Simulation summary

Calculations on the initial uptake of (1-ethyl-1,4-cyclohexadiene)(ethylbenzene)ruthenium after the inhibitor butanethiol (100 Pa; a layer with a one-molecule gap in each cell wherever it stays) on bare TiN(100) versus amorphous SiO2 with 4.1 OH per nm² (precursor at 10 Pa) with transition-state theory on r2SCAN+rVV10 (no better than guessing on published processes) (remark: this method missed its lab check on sticking probabilities; first steps on ideal surfaces, not a film's selectivity; one patch of a glass that a learned potential made; the limits are for a further step that takes 1 s or no time; the reference surface relaxed to a lower form; the slab has a lower form; this approach missed its lab check on selectivity; uptake on SiO2 is rough; uptake on TiN(100) may be too low) yield a lower limit of log10 of the uptake rate on TiN(100) over that on SiO2 at 150 °C of -48.9, a lower limit of log10 of the uptake rate on TiN(100) over that on SiO2 at 250 °C of -40.3, a lower limit of log10 of the uptake rate on TiN(100) over that on SiO2 at 350 °C of -33.9, an upper limit of the base-10 logarithm of the uptake rate on TiN(100) relative to SiO2 at 150 °C of -44.5, an upper limit of the base-10 logarithm of the uptake rate on TiN(100) relative to SiO2 at 250 °C of -33.1 and an upper limit of the base-10 logarithm of the uptake rate on TiN(100) relative to SiO2 at 350 °C of -26.4.
Calculations on gaseous [Al(nPr)3]2 with PBE0-D3(BJ) yield a smallest Al-C interatomic distance, central atom to ligand of 1.977 Å, an upper end of the range of central Al to ligand C distances of 2.174 Å, an IAO net atomic charge on the central aluminum atom of 0.99 e, a QTAIM atomic charge q(Al) at the central atom of 2.33 e and a distance between the two central atoms of 2.548 Å.
Calculations on mode I cleavage on (103) in Si2W [No. 139] (C11b structure, cut between atomic planes 2.00 Å apart, with W and Si outermost on both sides) with r²SCAN yield a broken-bond density of 45.2 per nm² and a longitudinal elastic constant normal to the plane of 544 GPa.
With r²SCAN, we obtain for an O atom (bonded to 1 In and 2 Ga; 2.64 Å from the defect) at an O vacancy holding two H (charge +2; as one H on metal and a hydroxyl; the missing O was bonded to 2 In, 1 Ga and 1 Zn; nearest metals Ga at 1.9 Å, In at 2.2 Å, In at 2.6 Å, Zn at 2.6 Å and Zn at 3.5 Å) in low-density a-InGaZnO4 (ρ = 4.75 g/cm³) (remark: not checked against measurements; a learned potential made the glass; without the cell's charged background, about 0.2 eV higher per unit of positive charge; with the core hole its sign may differ) an initial-state O 1s core-level binding energy shift relative to the O average in the defect-free film of 0.22 eV and an initial-state O 1s core-level binding energy shift relative to the same atom in the defect-free structure of 0.23 eV.
With r2SCAN+rVV10, we obtain for the reaction C2H5O* + H2 → EtOH + H* at a full inhibitor layer of ethanol (bound by EtOH + OH* → C2H5O* + H2O; 5.4 per nm²) on amorphous Al2O3 surface bearing 7.2 OH groups per nm² (1.11 nm² cell) (remark: one patch of a glass that a learned potential made; the reference surface relaxed to a lower form; the slab has a lower form) a zero-point correction to the TS energy referenced to the separated reactants of 0.13 eV.
Calculations on the aqueous cleavage of the Si-O bond of Si(OH)3-OAl(OH)3⁻ (a cluster model of a silicate of Al) by H3PO4 (3 further explicit waters, etchant at 1 mol/L, associative path) with LC-ωPBE-D3(BJ)/SMD//B3LYP-D4 (remark: this method missed its lab check; the metal has fewer neighbors than in many solids, so may react far more easily than its film; the metal may hold too few waters; forms with a further bridge, which can be much lower, were left out) yield a ΔG‡ at 25 °C (maximum rise in G from the reactants or any prior minimum) of 74.3 kJ/mol and a log10 of the reaction rate per bond in 1/s from the Eyring equation at 25 °C with 1 M etchant of -0.2.
With rev-vdW-DF2, we obtain for CH3OH* → CH2OH* + H* on Ru(0001) a C-H bond length in the transition state (breaking bond) of 1.50 Å, an imaginary frequency of the transition state (magnitude, rigid slab) of 958 1/cm, a net Bader charge of the adsorbate at the transition state of -0.12 e and an E_ZPE(TS) − E_ZPE(IS) of -0.17 eV.
With r2SCAN+rVV10, we obtain for the reaction O-H* + HfCpCl3 → O-HfCl3* + CpH (HfCpCl3 = trichloro(cyclopentadienyl)hafnium) on OH-terminated a-WO3 (4.1 OH/nm²) as a model for tungsten native oxide (1.46 nm² cell) (remark: this method missed its lab check on barriers; one patch of a glass that a learned potential made) an activation energy Ea referenced to the adsorbed state of 0.90 eV and a saddle-point energy relative to the isolated reactants of -0.32 eV.